First-principles data

| compound | case | theory | remark | distance from the P atom to its nearest neighbour, O (charge +5) [Å] | displacement of the P atom from the lattice site (charge +5) [Å] | distance from the P atom to its nearest neighbour, O (charge +2) [Å] | displacement of the P atom from the lattice site (charge +2) [Å] | distance from the P atom to its nearest neighbour, Te (charge -1) [Å] | displacement of the P atom from the lattice site (charge -1) [Å] |
|---|---|---|---|---|---|---|---|---|---|
| alpha-tellurium dioxide | phosphorus-for-oxygen substitution (P$_{\mathrm{O}}$) | DD-RSH-CAM | this charge state isn't settled | 1.48 | 1.70 | 1.49 | 1.19 | 2.39 | 0.61 |